Computed values

crystal & method & remark & result \\
\hline
Al(CH3CH(CH2)CH3)I adsorbed on Al-terminated γ-TiAl(110) & rev-vdW-DF2 & some starts fell apart, so it may be short-lived & nearest surface Ti distance from adsorbate Al 2.66 Å; nearest-neighbour distance from adsorbate Al to surface Al 2.85 Å; nearest surface Al distance from adsorbate I 2.75 Å; intra-adsorbate Al–C bond length 2.00 Å; d_max(C-C) within the adsorbate 1.54 Å; intra-adsorbate Al–I bond length 2.90 Å \\
Al(N(CH3)2)F bound to the Al termination of Al3Ti(110) & rev-vdW-DF2 & - & nearest surface Ti distance from adsorbate Al 2.65 Å; nearest-neighbour distance from adsorbate Al to surface Al 2.79 Å; nearest surface Al distance from adsorbate N 2.02 Å; intra-adsorbate Al–N bond length 1.97 Å; intra-adsorbate C–N bond length 1.48 Å; intra-adsorbate Al–F bond length 1.69 Å \\